Simulation summary

Task: estimate the r2SCAN+rVV10 result for the (210) surface of PaCsO3 (No. 221).
Answer: surface energy 1.11 J/m²

Q: What does r2SCAN+rVV10 give for ThK2S3 (No. 12)?
A: The density is 3.93 g/cm³, the energy above competing phases is -105 meV/atom and the cohesive energy is 4.89 eV/atom.

Task: estimate the r2SCAN+rVV10 result for AlCuPo2 (No. 122).
Answer: density 7.01 g/cm³, energy above competing phases 90 meV/atom and cohesive energy 3.29 eV/atom

Task: estimate the r2SCAN result for Mg2(PO4)(OH) (Pnma).
Answer: theoretical band gap 5.85 eV

Task: estimate the r2SCAN+rVV10 result for Zn3S2F2 (No. 5).
Answer: density 4.35 g/cm³ and cohesive energy 3.49 eV/atom

Q: What does PBEsol give for Ca2NdMg4Ge4 (Immm) (remark: 4f moments left out)?
A: The net moment is 0.00 μB per atom.

Task: estimate the DD-RSH-CAM, with the vacuum from r2SCAN+rVV10 result for the (100) surface of MgPbI4 (No. 12).
Answer: ionisation energy by DD-RSH-CAM at the most stable face 6.44 eV and electron affinity by DD-RSH-CAM 2.80 eV

Q: What does r2SCAN give for Zr2GeAs3 (Pmc21)?
A: The density is 6.98 g/cm³, the energy above competing phases is 25 meV/atom, the cohesive energy is 4.88 eV/atom and the states at Fermi level is 0.21 per eV per atom.

Task: estimate the PBE result for YLu2ON2 (No. 71).
Answer: volume 13.7 Å³ per atom

Task: estimate the PBE result for Al3LaGe (No. 123).
Answer: net moment 0.00 μB per atom

Task: estimate the LDA against the same mixture result for PdAl12 (Cmmm) (compare: mixture).
Answer: energy in LDA above the mixture of its competing phases 37 meV per atom

Task: estimate the HSE06 defect energies with mass action result for MoS2–WS2 alloy (5% WS2) doped with Ta to 10^20.6 cm⁻³, grown at 900 °C, anion share 0.85 and a hydrogen partial pressure of 10^−4 bar, with a post-growth anneal at 675 °C (remark: hydrogen from H2 or its compound with the anion, whichever gives it the lower chemical potential).
Answer: log10 of the holes per cm³ 20.60, log10 of the solubility per cm³ 20.64 and supersaturation -0.0267 eV

Q: What does r2SCAN+rVV10 give for ordered In0.5Al0.5F3 (No. 148)?
A: The energy of formation is -3.37 eV per atom.

Task: estimate the VASP (HSE06 on PBE+U geometries) result for the Cd impurity in a 10 nm Ga28In8N36 layer.
Answer: log10 of the SRH lifetime -4.45 s and log10 of the internal quantum efficiency at 10 A/cm² 1.93 %

Q: What does PBE give for the (110) surface of B2 IrY (No. 221)?
A: The surface energy is 1.38 J/m².

Q: What does PBE give for the (010) surface of AcTc4Si2 (Cmmm)?
A: The surface energy is 1.29 J/m².

Task: estimate the HSE06 result for Zn3Tl2O4 (No. 15).
Answer: theoretical band gap 2.46 eV

When Rh4La3Ge4 (Immm) is measured, the density is 8.32 g/cm³ (U3Ni4Si4 type).
Task: estimate the r2SCAN result for Rh4La3Ge4 (No. 71).
Answer: density 8.23 g/cm³, energy above competing phases -17 meV/atom, cohesive energy 5.45 eV/atom and states at Fermi level 0.48 per eV per atom

Q: What does r2SCAN give for the point defect H_{i} in PbPd3 (No. 221)?
A: The binding energy of one added H atom is 0.07 eV, the volume that one added H atom takes up is 1.7 Å³ and the change of the cell's net moment with one H atom added is 0.00 μB.

Q: What does our DFT code (PBE-D3) give for HF + O=C(O)C(Cl)(Cl)Cl (210 °C, 500 Pa) (remark: the pressure is the additive's, beside 1,000 Pa of HF)?
A: The helper's saddle energy on nitride is -0.63 eV, the helper's share of the nitride's rate is 0.43, the helper's saddle energy on oxide is 0.00 eV and the log10 of the selectivity for nitride is 3.79.

Experiment gives Pb (Fm-3m) a cohesive energy of 195.2 kJ/mol (enthalpy of atomisation). Experiment gives Pb (cubic close-packed, Fm-3m) a density of 11.3 g/cm³.
Q: What does r2SCAN give for hexagonal close-packed lead?
A: The density is 11.12 g/cm³, the energy above competing phases is 16 meV/atom, the cohesive energy is 2.80 eV/atom and the states at Fermi level is 0.52 per eV per atom.

Q: What does r2SCAN+rVV10 give for sodium stannate trihydrate (No. 148)?
A: The net moment is 0.00 μB per atom.

Task: estimate the r2SCAN result for Zn3NiMg2 (No. 166).
Answer: energy of formation -0.25 eV per atom

Task: estimate the r2SCAN (on a learned potential's structures, which DFT didn't relax again where its forces were small, with any size correction from that potential's own relaxations) result for ilmenite-type zinc metagermanate (No. 148) (ion: Zn, by: vacancy, directions: 1).
Answer: migration barrier for Zn by vacancies 0.58 eV